First-principles data

orthorhombic NbTiSi$_4$ (Amm2, #38) by PBE → electronic density of states near the Fermi level (within about 0.4 eV) 0.413 states/eV per atom
tetragonal SiAl$_7$ (P4/mmm, #123), neutral Al$_\text{Si}$, supercell of 32 atoms by r2SCAN → electronic density of states near the Fermi level (within about 0.4 eV) 0.361 states/eV per atom
tetragonal Cu$_4$RbS$_3$ (P4/mmm, #123), Se$_\text{S}$ (8-fold site), on 1 of 12 sublattice sites by r2SCAN (remark: doubtful) → electronic density of states near the Fermi level (within about 0.4 eV) 0.404 states/eV per atom
cubic gold diantimonide (Pa-3, #205), Bi$_\text{Sb}$, 12.5% Bi substitution by LDA → electronic density of states near the Fermi level (within about 0.4 eV) 0.433 states/eV per atom
trigonal Si$_3$CGe$_2$ (P3m1, #156), neutral V$_\text{Ge}$ (site 2 of 2), supercell of 24 atoms by AM05 → electronic density of states near the Fermi level (within about 0.4 eV) 0.246 states/eV per atom
silver subfluoride (Ag$_2$F) (P-3m1, #164), Na$_\text{Ag}$, 5.56% Na substitution by PBE (remark: doubtful: the k-mesh, or the interpolation on it, may be too coarse) → electronic density of states near the Fermi level (within about 0.4 eV) 0.122 states/eV per atom
InAu2Bi (P-6m2) by optB88-vdW → electronic density of states near the Fermi level (within about 0.4 eV) 0.398 states/eV per atom, G$_{VRH}$ 15.14 GPa, Young's modulus (Voigt–Reuss–Hill average) 42.40 GPa, c$_{11}$ 84.20 GPa, c$_{12}$ 66.98 GPa, c$_{13}$ 55.54 GPa
orthorhombic Al$_5$NbTi$_2$ (Pmm2, #25), -3% biaxial strain in the (100) plane, {100} in the parent tetragonal cell by PBE → electronic density of states near the Fermi level (within about 0.4 eV) 0.544 states/eV per atom
orthorhombic ordered PtGe$_{0.5}$Si$_{0.5}$ (Pmc2$_1$, #26), neutral Si$_\text{Pt}$ (next to 2 Ge, 4 Pt and 4 Si), supercell of 32 atoms by r2SCAN → electronic density of states near the Fermi level (within about 0.4 eV) 0.268 states/eV per atom
rhombohedral ordered Si$_{0.5}$Sn$_{0.5}$ (R3m, #160) by AM05 → electronic density of states near the Fermi level (within about 0.4 eV) 0.132 states/eV per atom
tetragonal PbSiGe$_2$ (P-4m2, #115) by PBE → electronic density of states near the Fermi level (within about 0.4 eV) 0.122 states/eV per atom
HfZrH4 (Imma), neutral H vacancy (next to 6 H, 3 Hf and 1 Zr), 24-atom cell by LDA → electronic density of states near the Fermi level (within about 0.4 eV) 0.253 states/eV per atom
trigonal NiPt$_4$Si$_5$ (P3m1, #156) by LAK → electronic density of states near the Fermi level (within about 0.4 eV) 0.354 states/eV per atom
tetragonal Mo$_3$Ta$_3$N$_4$ (P4mm, #99), P$_\text{N}$ (site 3 of 4), 12.5% P substitution by PBEsol → electronic density of states near the Fermi level (within about 0.4 eV) 0.387 states/eV per atom
IrPdGe (P4/nmm), neutral Ge-on-Pd antisite, 24-atom cell by r2SCAN → electronic density of states near the Fermi level (within about 0.4 eV) 0.475 states/eV per atom
Ge2InSbTe5 (P3m1) by r2SCAN → electronic density of states near the Fermi level (within about 0.4 eV) 0.282 states/eV per atom
Sn4S2Te5Se (Pm) by PBEsol+D3(BJ) → electronic density of states near the Fermi level (within about 0.4 eV) 0.481 states/eV per atom
Ta2SiGe (Imm2), Ga substituting for Si, 1 in 8 by r2SCAN → electronic density of states near the Fermi level (within about 0.4 eV) 0.355 states/eV per atom
hexagonal AlSc$_3$ (P6$_3$/mmc, #194), Y$_\text{Sc}$, 8.33% Y substitution by LDA → electronic density of states near the Fermi level (within about 0.4 eV) 1.351 states/eV per atom
cubic cerium hexaboride (Pm-3m, #221), La$_\text{Ce}$, on 1 of 4 sublattice sites by PBE (remark: doubtful) → electronic density of states near the Fermi level (within about 0.4 eV) 0.573 states/eV per atom, spin polarization around the Fermi energy 51.77 %, total magnetic moment per cell 1.781 Bohr magnetons, maximum local spin moment 0.565 Bohr magnetons
Fe3CoNi8 (P2/m), neutral Ni vacancy (site 5 of 5), 24-atom cell by r2SCAN → electronic density of states near the Fermi level (within about 0.4 eV) 0.570 states/eV per atom, spin polarization around the Fermi energy -49.91 %, total magnetic moment per cell 31.69 Bohr magnetons, maximum local spin moment 3.061 Bohr magnetons
trigonal WNbSTe$_3$ (P3m1, #156) by r2SCAN+rVV10 → electronic density of states near the Fermi level (within about 0.4 eV) 0.481 states/eV per atom
cubic cobalt triphosphide (Im-3, #204), Pt$_\text{Co}$, on 1 of 8 sublattice sites by PBEsol (remark: doubtful) → electronic density of states near the Fermi level (within about 0.4 eV) 0.168 states/eV per atom
trigonal ordered NbWSe$_{2.5}$Te$_{1.5}$ (P3m1, #156), neutral V$_\text{Te}$ (site 3 of 3), supercell of 36 atoms by LDA → electronic density of states near the Fermi level (within about 0.4 eV) 0.458 states/eV per atom